{"compound": "ZrB2", "space_group": "P6/mmm", "system": "Y migration by the vacancy mechanism, on Zr's site, paired with a vacancy of Zr, rich limits set by the pure elements or spontaneous vacancies, ignoring other compounds", "method": "r2SCAN", "remark": "this method missed its lab check; may not be converged with the cell's size; diffusion in real samples may be far faster", "Ea for diffusion, equilibrium cv, Zr-rich [eV]": 11.35, "Ea for diffusion, equilibrium cv, B-rich [eV]": 8.15}
{"compound": "TiB2", "space_group": "P6/mmm", "system": "Bi migration by the vacancy mechanism, on Ti's site, paired with a vacancy of Ti, rich limits set by the pure elements or spontaneous vacancies, ignoring other compounds", "method": "r2SCAN", "remark": "this method missed its lab check; may not be converged with the cell's size; an upper bound; diffusion in real samples may be far faster", "Ea for diffusion, equilibrium cv, Ti-rich [eV]": 9.93, "Ea for diffusion, equilibrium cv, B-rich [eV]": 6.56}
{"compound": "Ti2AlN", "space_group": "P6_3/mmc", "system": "vacancy-assisted platinum migration, replacing aluminum, with an aluminum-site vacancy as its partner", "method": "optB86b-vdW on r2SCAN geometries", "remark": "the same calculation in r2SCAN missed its lab check; diffusion in real samples may be far faster", "Q with thermal equilibrium vacancies (relative to bulk Al) [eV]": 3.91}
{"compound": "OsAl", "space_group": "Pm-3m", "system": "Ga migration by the vacancy mechanism, on Os's site, paired with a vacancy of Os, rich limits set by the pure elements or spontaneous vacancies, ignoring other compounds", "method": "r2SCAN", "remark": "this method missed its lab check; an upper bound; diffusion in real samples may be far faster", "Ea for diffusion, equilibrium cv, Os-rich [eV]": 4.27, "Ea for diffusion, equilibrium cv, Al-rich [eV]": 3.39}